First-principles data

1. CaAl2SnO6 in R32: PBEsol effective mass of electrons 0.29 m_0
2. ordered Hf0.25Zr0.75O2 in P-4m2, (001) in-plane biaxial strain of +1.6%: PBE effective mass of electrons 0.83 m_0
3. GeSiN2O in Cm, (100) in-plane biaxial strain of -1.5%: r2SCAN effective mass of electrons 0.41 m_0
4. KBiTi2O6 in Fm-3m: PBE+SOC (remark: doubtful) effective mass of electrons 0.34 m_0
5. Al2SiGeO7 in Cm: r2SCAN effective mass of electrons 0.46 m_0
6. ordered Hf0.75Zr0.25O2 in P-4m2, +2% biaxial (100) strain at constant perpendicular cell length: r2SCAN effective mass of electrons 1.14 m_0
7. Na2WO4 in Fd-3m, +2.4% biaxial strain in the (001) plane, other dimensions held: LDA effective mass of electrons 0.56 m_0
8. ordered Mg0.5Cd0.5Te in P3m1, +1.5% biaxial (0001) strain at constant perpendicular cell length: WC effective mass of electrons 0.10 m_0
9. Ga5AlAs6 in P3m1, (0001) in-plane biaxial strain of -2.4%: PW91 effective mass of electrons 0.06 m_0
10. Ti2Sn3O10 in P42/mnm: PBE effective mass of electrons 0.88 m_0
11. MgCdZnO3 in Cm: PBEsol effective mass of electrons 0.18 m_0
12. ScGaSi2O7 in C2: PBE effective mass of electrons 0.62 m_0